First-principles data

crystal; space group; case; method; remark; result; lab value
Ga₇P₆As; Cm; neutral missing phosphorus atom (v_P) (site 6 of 6), 28-atom supercell, referenced to the pure elements; DFT (LDA); doubtful: it includes the strain energy of another functional's geometry; defect formation enthalpy ΔH_f 3.5 eV; -
LiNbO3-type ZnTiO3; R3c; Ir substituting for Ti, 1 in 8; DFT-HSE06; doubtful; calculated largest energy gap near the Fermi level 1.623 eV; undoped ZnTiO3 (R-3): band gap = 3.1 eV